First-principles data

DFT-HSE06 predicts that the vacancy–Sc complex (VO–ScHf) in HZO (space group #7) (ordered alloy, lowest-energy configuration for each charge state) (remark: not checked against measurements) has a relaxation volume in charge state -1 with the Fermi level at the valence band maximum of -1.4 Å³, a V_rel (q = -1, EF = CBM) of -3.2 Å³, a biaxial strain coefficient of the formation energy ((001) plane, tensile strain positive) in charge state -1, Fermi energy at the valence-band maximum of 9 meV/% and a formation energy change per unit tensile strain under [100] uniaxial stress, q = -1, EF at the valence band maximum of 30 meV/%.
rev-vdW-DF2 gives the reaction Ru(C2H5)Cp(CO)2* → Ru(cyclo[CCHCHCHCH])(C2H5)(CO)2* + H* on Ru(10-15) precovered with 11.8 H per nm² (surface cell area 1.69 nm²) (remark: this method missed its lab check on clean surfaces' barriers; only an estimate, as no saddle converged) an intrinsic activation energy of the surface step, from the adsorbed reactant of 0.60 eV and an energy of the activated complex relative to the reactant in the gas phase of -1.45 eV.
DFT-r2SCAN gives a freestanding NW (wire axis ∥ [2-1-10], D = 1.56 nm) of hexagonal tantalum nitride (space group #187) (periodic Ta26N26 cell of 52 atoms, current parallel to the wire, at 300 K) (remark: not checked against measurements; magnetic here, unlike the bulk, perhaps spuriously; another spin state competes) a ballistic conductance Gb of 9.76 G₀, an area-specific ballistic conductance G_bal/A of 0.396 ×10¹⁵ S/m², a ballistic conductance per unit area normalised by its bulk value of 11.1, a (σ/τ)/(σ/τ)_bulk at equal constant τ of 11.2 and a ratio of majority-spin to total ballistic conductance of 51 %.
rev-vdW-DF2 gives a cluster of 3 Sn atoms on α-cristobalite SiO2(101) terminated by 2.4 OSi(CH3)3 and 2.4 OH groups per square nanometer (most stable structure located, not reacted with the substrate) (remark: the same calculation in r2SCAN+rVV10 missed its lab check; may include a change of the surface itself; an atom lies within the surface; the program warned about an electronic state) a binding energy per atom relative to free atoms (positive = bound) of 2.02 eV.